Crystal & Symmetry & Functional & Remark & E$_{form}$ [eV/atom] \\
\hline
Ni3RuSi8 & Pm-3m & r2SCAN meta-GGA & doubtful: it includes the strain energy of another functional's geometry & -0.38 \\